Computed values

tetragonal SrPbTi2O6 in P4/mmm, -2% biaxial strain in the (001) plane
functional: GGA-PBE
remark: doubtful
hole conductivity effective mass (directional harmonic mean): 1.428 m₀

tetragonal MnFe2Ni2 in P4/mmm, -2.25% uniaxial strain along [001]
functional: PET-OMat-S (machine-learned potential)
volume per atom: 11.2 Å3/atom

monoclinic Ca2In2O5 in C2/c
functional: r²SCAN
hole conductivity effective mass (directional harmonic mean): 0.756 m₀
shear modulus (VRH average): 51.20 GPa
VRH Young's modulus: 134.0 GPa
energy relative to the Ima2 phase: 75.33 meV per atom
ν_H: 0.309

tetragonal Sr2YNbO6 (strontium yttrium niobate) in P4/mmm, on the lattice of Sr2ScNbO6
functional: GGA-PBEsol
average nearest-neighbor distance ⟨d_NN⟩: 2.122 Å
avg. NN distance at the Y site (6 neighbors): 2.067 Å

orthorhombic GeSi2O6 in C222, -1.5% biaxial strain in the (001) plane
functional: GGA-PBE
CBM effective mass: 0.54 m₀

orthorhombic MgZr2O5 in Cmcm, +0.75% biaxial strain in the (001) plane
functional: GGA-PBE
remark: doubtful
hole conductivity effective mass (directional harmonic mean): 1.132 m₀

hexagonal Ni3Cu3Sn2 in P-6m2, +4.5% shear strain between [11-20] and [1-100]
functional: PET-OMAD-S (machine-learned potential)
E_strain: 3.727 meV per atom
τ: 2.104 GPa

Ba2HfVO6 in P4/mmm
functional: SevenNet-l3i5 (machine-learned potential)
B_0: 152 GPa

CsCl-type YCu, at 2 GPa
functional: GGA-PBEsol
density of states within about 0.2 eV of the Fermi energy: 0.575 states/eV per atom
⟨v_F⟩: 5.908 10⁵ m/s
ħω_p (directional average): 5.311 eV
direction-averaged resistivity scaling figure of merit (ρ_0λ): 10.92 10⁻¹⁶ Ω m²

trigonal PdNi6Cu2Sn3 in P-3m1, at 3 GPa
functional: GGA-PBE
calculated E_gap: 0.00 eV

cubic PdCd3 in Pm-3m, on the lattice of ZrCd3
functional: PET-MAD-S 1.6 (machine-learned potential)
B_0: 49 GPa

Pb2SnTiO6 in P4/mmm
functional: AM05
calculated direct gap E_g,dir: 1.883 eV

Ag5PS4I2 in Amm2, -1% biaxial strain in the (001) plane
functional: GGA-PBEsol
remark: without LO-TO splitting
highest optical phonon frequency at Γ: 503 cm-1

TaMoS2Se2 in P3m1
functional: vdW-DF2
density of states within about 0.2 eV of the Fermi energy: 0.449 states/eV per atom

monoclinic PtNi2 in P2/m
functional: EAM (force field)
volume per atom: 11.9 Å3/atom

orthorhombic TiW in Cmmm, -2% biaxial strain in the (001) plane
functional: MACE-MPA-0 (machine-learned potential)
E_strain: 14.22 meV per atom
mean in-plane normal stress in the tension-positive convention: -7.427 GPa